DFT results

GGA-PBEsol gives CuPt-ordered InP0.5As0.5 a bulk modulus of 59 GPa.
PET-OMat-S (machine-learned potential) gives half-Heusler TaFeSb [#216] a bulk modulus of 175 GPa.
BLYP gives L12 Pt3Zn [#221] a bulk modulus of 182 GPa.
PET-OMAD-S (machine-learned potential) gives BeZn3S4 [#156] a bulk modulus of 79 GPa.